Compound, Space group, Case, Theory, Remark, Result, observed
ordered Sn0.5Si0.5O2(010), Cmmm, film thickness 9.7 Å, PBE, doubtful: it includes the strain energy of another functional's geometry, surface energy 1.2 J/m², -
hcp Co, P63/mmc, "(10-10) surface, 12.8 Å film", r2SCAN, -, density of states within about 0.2 eV of the Fermi level 0.793 states/eV per atom; spin polarisation near the Fermi level -66.10 %; largest spin moment on one atom 2.025 μB, -
B4P3N, P-43m, -, PBE, -, birefringence (extraordinary less ordinary index) 0.000, -
wurtzite AlAs(11-20), -, film thickness 4.0 Å, WC, -, ionization energy 5.6 eV, AlAs (F-43m): ionisation energy = 6 eV
Ru2PtCoAl2, P4mm, "(110) surface, 8.2 Å film", PBE, -, density of states within about 0.2 eV of the Fermi level 0.971 states/eV per atom; spin polarisation near the Fermi level 5.42 %; largest spin moment on one atom 1.336 μB, -
ordered SrCaSn0.75Ge0.25, Pm, -, vdW-DF-C09, -, volume 33 Å³ per atom, -
PbF2, Fm-3m, "O substituting for F, 1 in 16", PBEsol, -, net spin moment of the cell 1 μB; largest spin moment on one atom 0.479 μB, -
TiMo3Te8, Pm, "two-dimensional crystal, thickness 1 layer", LDA, -, density of states within about 0.2 eV of the Fermi level 0.438 states/eV per atom, -
body-centered tetragonal In(001), -, film thickness 8.6 Å, PBEsol, doubtful, density of states within about 0.2 eV of the Fermi level 0.581 states/eV per atom, -
ordered Al0.25In0.5Ga0.25Te0.75Se0.25, Immm, -, r2SCAN, -, calculated band gap 0.0 eV, -
TiSnTaS6, R3, -, rev-vdW-DF2, -, volume 21 Å³ per atom, -
Ba2SnPbZr4O12, Amm2, -, MACE-MPA-0 (machine-learned potential), -, elastic Debye temperature 402.7 K, -
HfSiC2, P3m1, -, LDA, without LO-TO splitting, highest zone-center phonon 792 cm⁻¹, -
Ta3VO10, Pm, "fluorine on the oxygen site (F_O) (site 1 of 10), 10% F-doped", PBEsol, doubtful, largest spin moment on one atom 0.570 μB, -
Pb3Sn2SeTe4, I4mm, "(100) surface, 4.5 Å film", PET-OMAD-S (machine-learned potential), -, surface energy 0.2 J/m², -
Zn7S4Se2Te, R3m, "bismuth on the zinc site (Bi_Zn) (site 5 of 7), site fraction 1/21", r2SCAN+D4, -, substitution energy 3.2 eV, -